1. Ga-Zn-O in the amorphous phase (Ga:Zn at. ratio 5:1), O atom (neighbours Ga at 1.87 Å (which has 4 O), Ga at 1.88 Å (4 O), Zn at 1.93 Å (4 O); 2.53 Å from the defect) at an O vacancy (charge 0; the missing O was bonded to 2 Ga and 1 Zn; nearest metals Ga at 1.6 Å, Ga at 1.6 Å, Zn at 2.3 Å, Ga at 2.9 Å and Ga at 3.2 Å), broadened by 1 eV, energy scale aligned to the experimental peak of ZnO: r2SCAN with half a core hole (remark: such values missed their lab check; a learned potential made the glass) peak energy of the O K-edge absorption (5th of 5 peaks) 545.0 eV
2. amorphous In-Ga-Zn oxide (In:Ga:Zn = 1:1:2), O atom (neighbours Zn at 1.88 Å (which has 4 O), Zn at 1.98 Å (4 O), Zn at 2.01 Å (4 O), In at 2.27 Å (5 O)), defect-free, quenched sample 7, 1 eV broadening, energy scale calibrated to ZnO's measured peak: r2SCAN with a full core hole (remark: such values missed their lab check; a learned potential made the glass) peak energy of the O K-edge absorption (5th of 5 peaks) 546.9 eV